First-principles data

α-diniobium carbide (Pnma)
functional: r²SCAN, from the optical spectrum
ωp,intra: 2.29 eV

Cu1 S1 Te1 (P2₁3)
functional: r²SCAN, from the optical spectrum
ωp,intra: 3.15 eV

S1 Se1 Ta1 (P2₁/m)
functional: r²SCAN, from the optical spectrum
ωp,intra: 3.89 eV

Ga2 Li2 Pt1 (R3̄m)
functional: r²SCAN+rVV10, from the optical spectrum
ωp,intra: 7.14 eV